[DFT-PBEsol] K2NiF4-type Sr2VO4: formation energy = -2.87 eV per atom
[DFT (LDA)] HfTa3Nb4 (P4/mmm) (remark: doubtful: it includes the strain energy of another functional's geometry): formation energy = 0.03 eV per atom
[PET-OMat-S (machine-learned potential)] Pb4GeTe5 (#71): formation energy = -0.33 eV per atom
[DFT-PBEsol] KLiTe (#187): formation energy = -0.99 eV per atom
[DFT-HSE06] YNb2Al4 (#139) (remark: doubtful: it includes the strain energy of another functional's geometry): formation energy = -0.52 eV per atom
[vdW-DF-cx] TiSi5C6 (#156) (remark: doubtful: it includes the strain energy of another functional's geometry): formation energy = -0.22 eV per atom
[OFR2] Ca2MgF6 (#139): formation energy = -3.64 eV per atom
[MS1] SbSeS (#8) (remark: doubtful: it includes the strain energy of another functional's geometry): formation energy = -0.15 eV per atom
[BEEF-vdW] TiAuAl (P-6m2): formation energy = -0.40 eV per atom
[MACE-MPA-0 (machine-learned potential)] Mg2Hg2S2SeTe (#8): formation energy = -0.67 eV per atom
[DFT-r2SCAN] Sc2HfGa5 (#107): formation energy = -0.56 eV per atom
[DFT-PBEsol] Y5ScN4 (C2/m): formation energy = -1.48 eV per atom
[DFT (LDA)] Mg2Zn2SnSiO8 (#12) (remark: doubtful: it includes the strain energy of another functional's geometry): formation energy = -2.48 eV per atom
[DFT-HSE06] InTiPt6 (#123): formation energy = -0.81 eV per atom
[DFT (LDA)] V5Si (Cmmm) (remark: doubtful: it includes the strain energy of another functional's geometry): formation energy = -0.25 eV per atom
[OFR2] RbCdSbCl6 (#149): formation energy = -1.31 eV per atom
[r²SCAN+D3(BJ)] Nb4N3 (#65): formation energy = -1.14 eV per atom
[DFT-r2SCAN] Ba2Ag (#140): formation energy = -0.14 eV per atom
[TPSS] TiPtSi (#189): formation energy = -0.98 eV per atom
[AM05] YRu6P4 (#187): formation energy = -0.84 eV per atom
[optPBE-vdW] Ca3Mg2Cu2P4 (P-3m1): formation energy = -0.98 eV per atom
[SCAN+rVV10] AuAgCuZn (#216) (remark: doubtful: it includes the strain energy of another functional's geometry): formation energy = -0.12 eV per atom
[DFT (LDA)] HfTaSi2C4 (#156) (remark: doubtful: it includes the strain energy of another functional's geometry): formation energy = -0.06 eV per atom
[DFT-HSE06] SnSi3CGe3 (Pm): formation energy = 0.36 eV per atom
[PBEsol+D3] Rb4AuI2Cl (#10): formation energy = -1.48 eV per atom
[r²SCAN+SOC] Cu2CdSnSe2Te2 (#42): formation energy = -0.34 eV per atom
[PET-OMAD-S (machine-learned potential)] SrCa3Pt (#221): formation energy = -0.42 eV per atom
[DFT-r2SCAN] BaPtS6 (#2): formation energy = -0.71 eV per atom
[DFT-r2SCAN] Sr2Nb2S7 (#36): formation energy = -1.51 eV per atom
[rev-vdW-DF2] BaAu2SiSe2Te2 (#5) (remark: doubtful: it includes the strain energy of another functional's geometry): formation energy = -0.56 eV per atom
[DFT-PBEsol] Rb2HgSe (#225): formation energy = -0.73 eV per atom
[DFT (LDA)] Co3PtNi2 (#156) (remark: doubtful: it includes the strain energy of another functional's geometry): formation energy = 0.09 eV per atom